Calculated properties

## bare Rh(111), C atom (bonded to 3 H and O) of intact adsorbed SiMe3(OMe), coverage 1.01 per nm²
PBEsol ΔSCF on r²SCAN+rVV10 geometries results
remark: not checked against measurements
core-level C 1s binding-energy shift (relative to C bonded to 3 H and O in gaseous SiMe3(OMe), after adding the adsorbate-free surface's work function): -1.02 eV

## bare C54-TiSi2(001), C atom (bonded to H and 2 C, and to Ti of the surface) of intact adsorbed pyridine, coverage 0.64 per nm²
RPBE ΔSCF on r²SCAN+rVV10 geometries results
remark: not checked against measurements; the thin slab distorts; the surface is metastable, as it has a lower form
core-level C 1s binding-energy shift (relative to C bonded to H and 2 C in gaseous pyridine, 1.39 and 1.39 Å from its heavy neighbours, after adding the adsorbate-free surface's work function): -3.00 eV

## α-cristobalite SiO₂(101) slab terminated by 2.4 Me3SiO and 2.4 OH groups per nm² of surface, C atom (in CHF2; bonded to H and 2 F, and to C of the surface) of reacted CF2 (turned into CHF2 (with H from the slab, on C)), θ = 0.61 nm⁻²
PBEsol ΔSCF on r²SCAN+rVV10 geometries results
remark: not checked against measurements; one of several forms of this termination; other products may be lower
C 1s chemical shift referenced to the carbon atom bonded to 2 F in the free CF₂ molecule: -3.37 eV

## clean (101̄0) surface of AlN, C atom (in CH3; bonded to 3 H, and to Al of the surface; one of 2 alike) of reacted GaMe3 (split into CH3Ga (on Al and N) and 2 × CH3 (on Al)), θ = 1.08 nm⁻²
PBEsol ΔSCF on r²SCAN+rVV10 geometries results
remark: not checked against measurements; other products may be lower
C 1s core-level shift relative to C bonded to 3 H and Ga in gas-phase GaMe3: -1.75 eV

## adsorbate-free Co (0001) facet, C atom (bonded to F and 2 C, and to Co of the surface) of intact adsorbed hexafluorobutadiene, θ = 1.19 nm⁻²
PBEsol ΔSCF on r²SCAN+rVV10 geometries results
remark: not checked against measurements
core-level C 1s binding-energy shift (relative to C bonded to 2 C and F in gaseous C4F6, after adding the adsorbate-free surface's work function): -2.73 eV

## nitrided SiO₂/4H-SiC (polar faces), C atom (bonded to 1 H at 1.11 Å and 3 Si at 1.90 to 1.97 Å; bonded to the added H; 3.8 Å into the 4H-SiC from the interface at the Si face (0001) of 4H-SiC) at interstitial H (charge +1; 4.5 Å into the 4H-SiC from the interface at the Si face (0001) of 4H-SiC) in a stack
PBEsol ΔSCF on HSE06 geometries results
remark: atoms' shifts narrowly missed their lab check; one small model of the interface
defect-induced shift in the C 1s binding energy of the same atom: 1.45 eV
initial-state C 1s binding energy shift relative to the same atom in the defect-free structure: 1.48 eV
final-state component of the C 1s CLS vs. the same atom in the defect-free cell: -0.03 eV

## (0001) face of beta-Si₃N₄ bearing 6.0 NH₂ and 6.0 NH species per square nanometre, C atom (in C4H8O; bonded to 2 H and 2 C; one of 2 alike) of reacted butanal (turned into C4H10NO (with NH2 from the slab, on Si)), θ = 0.67 nm⁻²
PBEsol ΔSCF on r²SCAN+rVV10 geometries results
remark: not checked against measurements; other products may be lower
core-level C 1s binding-energy shift (relative to C bonded to 2 H and 2 C in gaseous butanal, 1.52 and 1.52 Å from its heavy neighbours): -1.63 eV

## (100) surface of Si₀.₅Ge₀.₅ with each dimer capped by OH at silicon and H at germanium, the groups alternating sides along the row, C atom (in C2H4O2; bonded to 2 O and C, and to Ge of the surface) of reacted acetic acid (inserted into a surface Ge-Si bond), θ = 0.82 nm⁻²
r²SCAN ΔSCF on r²SCAN+rVV10 geometries results
remark: not checked against measurements; one random arrangement of the alloy; other products may be lower
C 1s binding energy minus that of C bonded to 2 O and C in gaseous AcOH: -3.49 eV
initial-state contribution to the C 1s core-level shift relative to C bonded to 2 O and C in gas-phase AcOH: -0.21 eV
relaxation contribution to the C 1s chemical shift, referenced to carbon bonded to 2 O and one C in the free AcOH molecule: -3.28 eV

## Mo(110), with half a layer of O in threefold hollows (2×1), C atom (bonded to 3 H and C) of intact adsorbed RuCpEt(CO)2, coverage 0.89 per nm²
RPBE ΔSCF on r²SCAN+rVV10 geometries results
remark: not checked against measurements
core-level C 1s binding-energy shift (relative to C bonded to 3 H and C in gaseous RuCpEt(CO)2, after adding the adsorbate-free surface's work function): -0.81 eV

## surface-hydroxylated (0001) α-Al₂O₃ (areal density of bridging OH = 15.3 nm⁻²), C atom (in C4H12NSi; bonded to 3 H and Si; one of 2 alike) of the adsorbed product of the step O-H* + SiMe2(NMe2)2 → O-SiMe2(NMe2)* + HNMe2, θ = 0.73 nm⁻²
HSE06 ΔSCF on r²SCAN+rVV10 geometries results
remark: not checked against measurements; the product may have lower forms
ΔBE(C 1s) relative to C bonded to 3 H and 1 Si in Me2Si(NMe2)2(g): -0.92 eV

## Si(111), with one Cl on each top Si atom, C atom (in CH3; bonded to 3 H, and to Si of the surface) of reacted AlMe3 (split into C2H6AlCl (with Cl from the slab, with no bond to the surface) and CH3 (on Si)), coverage 0.87 per nm²
r²SCAN ΔSCF on r²SCAN+rVV10 geometries results
remark: not checked against measurements; other products may be lower
C 1s core-electron binding energy shift (ΔCEBE) relative to C attached to 3 H and Al in an isolated Al(CH3)3 molecule: -0.23 eV
C 1s BE shift (initial-state only, vs. C bound to 3 H and Al in Me3Al gas): 1.91 eV
final-state (screening) part of the C 1s shift (relative to C bonded to 3 H and Al in gaseous AlMe3): -2.14 eV

## bare Ru(0001), C atom (bonded to 3 H and C; C-C 1.53 Å) of intact adsorbed AlEt3, coverage 0.99 per nm²
RPBE ΔSCF on r²SCAN+rVV10 geometries results
remark: not checked against measurements; partly dissociated, with a bond stretched by over 18%
core-level C 1s binding-energy shift (relative to C bonded to 3 H and C in gaseous AlEt3, after adding the adsorbate-free surface's work function): -0.98 eV